With PET-OMAD-S (machine-learned potential), we obtain for monoclinic AuGaS2 [Cc] a formation energy from the elements of -0.42 eV atom⁻¹.
With HSE06, we obtain for triclinic W2O2IBr3 [P1] (remark: doubtful: it includes the strain energy of another functional's geometry) a formation energy from the elements of -1.00 eV atom⁻¹.
Calculations on Sr4CdHgAs4 [Cm] (-0.5% biaxial strain in the (001) plane) with PBEsol yield a mean atomic volume of 27.8 Å^3/atom.
With PBEsol, we obtain for triclinic Ag2ScGaSSe3 [P1] (remark: without LO-TO splitting) a highest optical phonon frequency at Γ of 350 1/cm.
Calculations on cubic GaAl3As4 [P-43m] (under biaxial strain of -3% in the (001) plane) with PBEsol yield a lowest optical phonon frequency at Γ (imaginary shown as negative) of 72.45 1/cm, a lattice thermal conductivity at room temperature, averaged over x, y and z of 39.93 W m⁻¹ K⁻¹, a phonon thermal conductivity perpendicular to the c-axis at room temperature of 38.56 W m⁻¹ K⁻¹, a c-axis component of the lattice thermal conductivity tensor at room temperature of 42.65 W m⁻¹ K⁻¹ and an isotropic average of the lattice thermal conductivity tensor at room temperature in the absence of isotopic disorder of 40.31 W m⁻¹ K⁻¹.
Calculations on tetragonal B3N2P [I-4m2] with DD-RSH-CAM yield a theoretical direct band gap of 2.765 eV.
Calculations on monoclinic Ca6S5Te [C2/m] with r2SCAN yield a theoretical bandgap energy of 2.45 eV.
With r2SCAN, we obtain for Ba2AgCuTe2F2 [P-4m2] (at 1 GPa) a lowest optical phonon frequency at Γ (imaginary shown as negative) of 10.70 1/cm, a mean clamped-ion dielectric constant of 5.934 and a n∞ (orientational average) of 2.436.
Calculations on tetragonal Nb2VMn3 [P4/mmm] (ε_biax = +3% in the (110) plane, all other strains zero) with r2SCAN+rVV10 yield an average DOS within approximately ±0.2 eV of the Fermi level of 0.293 states/eV per atom, a strain-induced change in total energy of 38.22 meV per atom and an average in-plane stress (σxx + σyy)/2 (tensile > 0) of 14.32 GPa.
With PBEsol, we obtain for La2PtNiZn4 [Amm2] a room-temperature resistivity of 34.9 uOhm cm.
Calculations on BaAgGe3 [Fmm2] with HSE06 yield a mean atomic volume of 23.0 Å^3/atom.
With PBEsol, we obtain for MgZnTe2 [P-4m2] (+1% biaxial strain in the (100) plane) (remark: without LO-TO splitting) a highest optical phonon frequency at Γ of 272 1/cm.
With HSE12, we obtain for VIr3 [Pm-3m] an average DOS within approximately ±0.2 eV of the Fermi level of 0.248 states/eV per atom and an average band velocity magnitude at EF of 9.320 10⁵ m/s.
With vdW-DF3-opt1, we obtain for monoclinic AuCuZn4 [C2/m] an average DOS within approximately ±0.2 eV of the Fermi level of 0.235 states/eV per atom.
Calculations on Sr2Pd2SbAs [C2/m] with HSE06 yield a theoretical bandgap energy of 0.00 eV.
Calculations on tetragonal LuPt2Si2 [I4/mmm] with PBEsol yield an average DOS within approximately ±0.2 eV of the Fermi level of 0.577 states/eV per atom.
Calculations on fct FePt (P = 3 GPa) with MACE-MPA-0 (machine-learned potential) (remark: without LO-TO splitting) yield a highest optical phonon frequency at Γ of 202 1/cm.
With r2SCAN, we obtain for rhombohedral AlB6N4P3 [R3m] (under biaxial strain of +3% in the (0001) plane) a lowest optical phonon frequency at Γ (imaginary shown as negative) of 104.4 1/cm.
Calculations on hexagonal La2Ni3Ge [P-6m2] (under biaxial strain of +0.5% in the (0001) plane) with r2SCAN yield a mean atomic volume of 20.2 Å^3/atom.
Calculations on orthorhombic LaScO3 [Pnma] (ε_biax = +1.6% in the (001) plane, all other strains zero) with PBEsol yield a strain-induced change in total energy of 7.354 meV per atom and an average in-plane stress (σxx + σyy)/2 (tensile > 0) of 5.438 GPa.
Calculations on cubic BaSrMg [F-43m] (at the lattice parameters of BaSrIn) with PBEsol (remark: doubtful: two programs disagree under PBEsol) yield an electron-phonon coupling parameter of 0.538.
With r2SCAN, we obtain for Ba2IrO4 [I4/mmm] (-1% biaxial strain in the (110) plane) (remark: without LO-TO splitting) a highest optical phonon frequency at Γ of 561 1/cm.
With PBEsol, we obtain for Cs3Br2Cl [Cmcm] a lowest optical phonon frequency at Γ (imaginary shown as negative) of 34.06 1/cm, a mean clamped-ion dielectric constant of 2.626 and a n∞ (orientational average) of 1.620.
With SevenNet-l3i5 (machine-learned potential), we obtain for orthorhombic VWTi2Si4 [Pmm2] (remark: without LO-TO splitting) a highest optical phonon frequency at Γ of 397 1/cm.